Calculated properties

With rev-vdW-DF2, we obtain for CH2CCHC(ads) on Ru(0001) (remark: this method missed its lab check) a formation energy w.r.t. CH4(g) + H2(g) of 3.34 eV.

With optB88-vdW//rev-vdW-DF2, we obtain for Al(CH3)2(ads) on Mo(321) (remark: the same calculation in rev-vdW-DF2 missed its lab check) a formation energy relative to Al(s), CH4(g) and H2(g) of -0.91 eV.

Calculations on O adatom on Rh(111) precovered with 5.7 CO per nm² (supercell area of 1.57 nm²) with RPBE//rev-vdW-DF2 (remark: the same calculation in rev-vdW-DF2 missed its lab check on clean surfaces) yield a formation energy w.r.t. H2O(g) + H2(g) of 0.87 eV.

With RPBE//rev-vdW-DF2, we obtain for CH3CHCHC(ads) on Ir(211) (remark: the same calculation in rev-vdW-DF2 missed its lab check) a formation energy w.r.t. CH4(g) + H2(g) of 3.88 eV.

With DD-PBE0, we obtain for interstitial oxygen in low-density amorphous InGaZnO4 (5.53 g/cm³) (peroxo site, q = 0 geometry: d(O–Ga) = 1.87 Å, d(O–Zn) = 1.95 Å, d(O′–Zn) = 1.96 and 2.19 Å, E_F = E_C, vs. ½O2) (remark: a learned potential made the glass; not checked against measurements, and a related check on crystals missed; a single hole may be bound too weakly; one site in one model) an E^f (q = -1) of -0.53 eV.

Calculations on star-C4 adsorbed on Ni-terminated δ-Ni2Si(100) (axes b < a < c) (star-C4: three bare carbon atoms around a fourth) with optB88-vdW//rev-vdW-DF2 (remark: the same calculation in rev-vdW-DF2 missed its lab check; the surface itself rearranges) yield a formation energy w.r.t. CH4(g) + H2(g) of 8.90 eV.